Computed values

1. o-HfO2 (space group Pca2_1), Ta substituting for Hf (Ta_Hf), net spin 1 μB at charge -2 and 0 μB at charge -3, in a metastable form at charge -3: DFT-HSE06 (remark: one charge is never the lowest (negative U)) mass-weighted lattice relaxation ΔQ between the -2 and -3 charge states 9.10 amu^½ Å, maximum atomic displacement between charge states -2 and -3 0.52 Å